DFT results

DD-PBE0 on HSE06 geometries run on C (space group Fd-3m), Tc_C, charge 0, spin 1/2, about D2d symmetry, nucleus: Tc with 12 C at 1.83 to 2.59 Å, part of the defect and with the most spin (remark: transition-metal guests' couplings missed their lab check; the orbital term is left out, and may be large) finished: isotropic ⁹⁹Tc hyperfine coupling a = -191 MHz, axial ⁹⁹Tc hyperfine coupling b (A∥ = a + 2b) = 116 MHz